| Crystal | Space group | Case | Theory | Remark | Result |
|---|---|---|---|---|---|
| Y4CNO2 | #139 | - | MACE-MPA-0 (machine-learned potential) | - | lowest zone-center optical phonon frequency (negative if imaginary) 161.4 1/cm |
| BiSeI (bismuth selenoiodide) | #12 | - | rev-vdW-DF2 | - | lowest zone-center optical phonon frequency (negative if imaginary) 36.48 1/cm |
| Mn2VO4 | #12 | - | r2SCAN | not the ground state | lowest zone-center optical phonon frequency (negative if imaginary) 112.9 1/cm |
| HfTeSe2S2 | P-1 | - | PET-MAD-S 1.6+D3(BJ) (machine-learned potential) | - | lowest zone-center optical phonon frequency (negative if imaginary) 31.62 1/cm |
| α-silver gallium oxide | #166 | under +1.5% shear between [11-20] and [0001] | r2SCAN | - | lowest zone-center optical phonon frequency (negative if imaginary) 80.17 1/cm |
| Ga5AlN2P4 | #156 | -1.6% biaxial strain parallel to (11-20) | r2SCAN | - | lowest zone-center optical phonon frequency (negative if imaginary) 52.34 1/cm |
| Sr2TeCl2 | P-3m1 | - | PET-OMat-S (machine-learned potential) | - | lowest zone-center optical phonon frequency (negative if imaginary) 75.57 1/cm; average lattice thermal conductivity at room temperature 1.780 W/(m·K); phonon thermal conductivity perpendicular to the c-axis at room temperature 1.793 W/(m·K); lattice thermal conductivity parallel to c (300 K) 1.756 W/(m·K); directionally averaged lattice thermal conductivity at room temperature without isotope scattering 1.789 W/(m·K) |
| Ti2TaBi | #123 | - | HSE06 | - | lowest zone-center optical phonon frequency (negative if imaginary) 103.0 1/cm |
| Sc4RuIr3 | I4/mmm | - | PBEsol | - | lowest zone-center optical phonon frequency (negative if imaginary) 122.2 1/cm; phonon contribution to the basal-plane electrical resistivity at room temperature 3.164 micro-ohm cm; phonon contribution to the c-axis resistivity at room temperature 3.037 micro-ohm cm; λep 0.080; electronic mean free path ℓ at room temperature 48.86 nm |
| Cs2CaCdSb2 | P-4m2 | - | r2SCAN | - | lowest zone-center optical phonon frequency (negative if imaginary) 47.42 1/cm; average lattice thermal conductivity at room temperature 1.052 W/(m·K); phonon thermal conductivity perpendicular to the c-axis at room temperature 1.292 W/(m·K); lattice thermal conductivity parallel to c (300 K) 0.573 W/(m·K); directionally averaged lattice thermal conductivity at room temperature without isotope scattering 1.057 W/(m·K) |
| W5Fe | #123 | - | EAM (force field) | - | lowest zone-center optical phonon frequency (negative if imaginary) 87.48 1/cm |
| In2SeMoO8 | #65 | - | MACE-MPA-0 (machine-learned potential) | - | lowest zone-center optical phonon frequency (negative if imaginary) -303.1 1/cm |
| Cs2RbRhF6 | R-3 | - | PBEsol | - | lowest zone-center optical phonon frequency (negative if imaginary) 22.36 1/cm; relative permittivity εr (electronic contribution, averaged over directions) 2.559; mean long-wavelength refractive index 1.600; ne − no 0.001 |
| CdSn2As2 | #166 | - | BEEF-vdW | - | lowest zone-center optical phonon frequency (negative if imaginary) 49.18 1/cm |
| BiTaO4 (bismuth tantalate) | #88 | - | PBEsol | - | lowest zone-center optical phonon frequency (negative if imaginary) 50.38 1/cm |